Compound & Space group & System & Method & Remark & Result \\
\hline
PdCo$_{3}$SiGe$_{3}$ & Cm & (010) slab, slab thickness = 3.6 Å & HSE06 & - & density of states within about 0.2 eV of the Fermi level 0.203 states/eV per atom \\
Hf$_{5}$Sn$_{4}$ & P6$_{3}$/mcm & Bi substituting for Sn (8-fold site), 1/16 substitution & r2SCAN+rVV10 & - & density of states within about 0.4 eV of the Fermi level 0.451 states/eV per atom \\
In$_{6}$Ga$_{2}$Bi & C2/m & - & PBEsol & doubtful & density of states within about 0.2 eV of the Fermi level 0.433 states/eV per atom \\
HfPt2Au & P4/mmm & (110) surface, 12.2 Å film & HSE12 & - & calculated band gap 0.00 eV \\
Zr$_{2}$TaMoC$_{4}$ & R3m & (11-20) slab, slab thickness = 8.0 Å & PBEsol & - & surface energy 3.17 J/m² \\
Ge$_{3}$AsP$_{2}$ & C2/m & Sb substituting for Ge (next to 1 Ge and 3 P), 1/18 substitution & HSE06+D3(BJ) & doubtful: it includes the strain energy of another functional's geometry & substitution energy 1.56 eV \\
AgNCO & P2$_{1}$/m & Ge substituting for Ag, 1/8 substitution & r²SCAN & - & net spin moment of the cell 1 μB; largest spin moment on one atom 0.133 μB \\
Sn$_{6}$Se$_{3}$S$_{2}$ & C2/m & - & PET-OMAD-S (machine-learned potential) & - & formation energy -0.35 eV per atom \\
orthorhombic Cu2GeSe3 & Imm2 & N substituting for Se (next to 2 Cu and 2 Ge), 1 in 15 & r2SCAN+rVV10 & - & substitution energy 1.25 eV \\
GdPdSb & P6$_{3}$mc & (10-10) slab, slab thickness = 7.9 Å & MACE-MPA-0 (machine-learned potential) & - & surface energy 1.12 J/m² \\
Ru2RhAl3 & P4/mmm & neutral Al vacancy (next to 8 Ru), 24-atom cell, from the pure elements & MS-B86bl & doubtful: it includes the strain energy of another functional's geometry & formation energy 5.01 eV \\
BaCaAg2Zn2 & P-3m1 & (11-20) surface, 4.7 Å film & PBEsol & - & surface energy 0.79 J/m² \\
Zr$_{2}$W$_{2}$C$_{3}$ & R-3m & (11-20) slab, slab thickness = 4.7 Å & PBEsol & - & density of states within about 0.2 eV of the Fermi level 0.542 states/eV per atom \\
Ti2Pd3 & C2/m & In substituting for Ti, 1 in 12 & PBEsol & - & density of states within about 0.4 eV of the Fermi level 0.824 states/eV per atom \\
TaW2MoSe8 & P-6m2 & - & HSE06 & - & density of states within about 0.4 eV of the Fermi level 0.174 states/eV per atom \\
AgAl & - & (100) film, about 9 Å thick ({110} on the underlying cubic axes), with Ga for the outermost Al & PBEsol & - & work function 4.29 eV \\